Simulation summary

At the DFT-r2SCAN level, the zinc beryllium oxide Zn4BeO5 (P2_1) shows a calculated direct gap Eg^dir of 2.00 eV.

According to r²SCAN+DMFT at 600 K, paramagnetic, the copper nickel oxide CuNi3O6 (Cmmm) has a largest instantaneous local magnetic moment along one axis from DMFT of 1.32 μB, a largest long-time local moment (z component, paramagnetic DMFT) of 0.78 μB and a DMFT bandgap Eg in the PM phase of 0.0 eV.

According to DFT-r2SCAN, Al2N (P63/mmc) has a density of 3.49 g/cm3, an E_compound − E_competing phases of 310 meV per atom, an E_coh of 4.77 eV per atom and an electronic DOS g(EF) of 0.19 per eV per atom.

According to r²SCAN+U+rVV10, the cobalt tin fluoride CoSnF7 (P-1) has a density of 4.32 g/cm3 and an E_compound − E_competing phases of 22 meV per atom.

According to DFT-r2SCAN, As2 Ba5 C1 (I4/m) has a magnetization M of 0.0 μ_B/atom.

According to DFT-r2SCAN, the (010) Cd1 N2 Si1 surface (Pna2_1) has a surface energy per unit area of 1.9 J/m2.

At the DFT-r2SCAN level, the Sc-Fe-Ga compound ScFeGa3 (Pm-3m) shows a mean atomic volume of 16 Å3/atom.

According to DFT-HSE06, Fe21 Mg7 N1 O39 Zn2 (Cm) has a calculated direct gap Eg^dir of 2.55 eV.

At the DFT-r2SCAN level, Li4 O5 Te1 (I4/m) shows a calculated electronic band gap of 3.4 eV.

At the DFT-r2SCAN level, manganese monogermanide (P4/mmm) shows a mean atomic volume of 15 Å3/atom.

At the DFT-r2SCAN level, the vanadium copper silicide VCuSi2 (P2_1/m) shows a density of 5.08 g/cm3, an E_compound − E_competing phases of 317 meV per atom, an E_coh of 4.51 eV per atom and an electronic DOS g(EF) of 0.32 per eV per atom.

At the r²SCAN0 level, the calcium lanthanum samarium oxide Ca11La3Sm2O14 (P4mm) shows a mean atomic volume of 16 Å3/atom.